Calculated properties

A sheet of CoSb₂O₃Br₂ (space group P1̄) (1 layer) was studied in HISS (remark: not the ground state), where its electron affinity (EA) equals 3.31 eV. Within vdW-DF2, a (100)-oriented surface of SrSnS₂ (strontium tin sulfide) (space group P2₁/m) (8.4 Å film) is found to have an electron affinity (EA) of 3.46 eV. Within HISS, a (110)-oriented surface of Rb-Na-Bi compound RbNa₂Bi (space group Fm3̄m) (16.9 Å film) is found to have a computed E_g (direct) of 0.502 eV. A (110)-oriented surface of Fe₂HfF₈ (iron hafnium fluoride) (space group I4̄2m) (3.5 Å film) was studied in PET-OMat-S (machine-learned potential), where its surface energy σ equals 0.76 J/m^2. SrNi₂Si₂N (space group I4/mmm) was studied in PBEsol+DMFT, where its maximum long-time d-shell magnetic moment in the paramagnetic phase equals 0.049 μB, its largest instantaneous d-shell moment m_inst equals 0.974 μB and its mass enhancement factor equals 1.163. Within r2SCAN+D3(BJ), Bi incorporated on the Se sublattice (site 2 of 2) in ordered SnS₁.₅Se₀.₅ (space group P3m1) (16.7% Bi) is found to have a unit-cell parameter a of 3.695 Å, a c lattice constant of 24.57 Å, a ⟨d⟩ from the doped site to its 3 NNs of 2.928 Å and a relative change in mean atomic volume of 1.653 %. Within MACE-MPA-0 (machine-learned potential), the (100) surface of Na4OI2 (space group I4/mmm) (9.3 Å film) is found to have a surface energy σ of 0.24 J/m^2. Cl incorporated on the O sublattice (site 3 of 3) in GeS₂O₈ (space group C2/m) (1 in 24) was studied in rVV10, where its substitution energy E_sub equals 2.09 eV. Within DFT (r2SCAN), a (001)-oriented surface of Mg-Co compound Mg₄Co (space group C2/c) (11.7 Å film) (remark: doubtful) is found to have a work function of 3.37 eV. Within hybrid DFT (HSE06), AgCd₂InSe₄ (silver cadmium indium selenide) (space group Fmm2) is found to have a unit-cell parameter a of 8.715 Å, a b-axis lattice constant of 8.710 Å, a c lattice constant of 12.07 Å, a theoretical density of 5.532 g/cc, an average nearest-neighbor distance ⟨d_NN⟩ of 2.625 Å and a mean bond length at the In site for 4-fold coordination of 2.600 Å. Within DFT (LDA), C incorporated on the N sublattice (site 1 of 6) in Sc₄InAlN₆ (scandium indium aluminum nitride) (space group Pmm2) (1 in 24) (remark: doubtful: the moment doesn't fit the electron count, so bands are partly filled on this k-mesh) is found to have a net spin magnetisation per cell of 0.654 μB and a highest spin moment of any atom of 0.265 μB. A (112̄0)-oriented surface of V₂Mn₃CoSi₂ (vanadium manganese cobalt silicide) (space group R3m) (5.9 Å film) was studied in DFT (r2SCAN) (remark: doubtful), where its average nearest-neighbor distance ⟨d_NN⟩ equals 2.375 Å, its separation of the film's two opposite outermost atomic planes equals 4.405 Å and its shortest interatomic distance equals 2.286 Å. the Sc-Au-Ag-Ga compound ScAuAgGa (space group F4̄3m) was studied in DFT (PBEsol), where its bulk elastic modulus equals 116 GPa. In6ReSe7 (space group R3) (close pair) was studied in rVV10, where its computed electronic gap between occupied and empty levels equals 0.000 eV. Within HISS, Cu incorporated on the Pt sublattice in Ir-Pt compound Ir₃Pt (space group I4/mmm) (1 in 8) is found to have a DOS within ~0.4 eV of E_F of 0.668 states/eV per atom. A (110)-oriented surface of Hf₂TaMoSi₂ (hafnium tantalum molybdenum silicide) (space group Pmc2₁) (9.7 Å film) was studied in hybrid DFT (HSE06), where its computed bandgap energy equals 0.00 eV.